Simulation summary

crystal & system & method & remark & internuclear distance R(O-H) of the ruptured bond in the reaction product [Å] & Mayer bond order (MBO) of the cleaved O–H bond in the product & length of the newly formed Rh–O bond in the product [Å] & Rh–O Mayer bond order in the product (new bond) & length of the newly formed Rh–H bond in the product [Å] & Rh–H Mayer bond order in the product (new bond) \\
\hline
oxidative addition reaction Rh(Me-amd)(CO)₂(g) + H₂O(g) → RhH(Me-amd)(OH)(CO)₂(g) & Me-amd: N,N'-dimethylacetamidinate & ωB97X-D3(BJ) & a species has a lower, rearranged form & 2.57 & 0.00 & 2.00 & 0.83 & 1.56 & 0.87 \\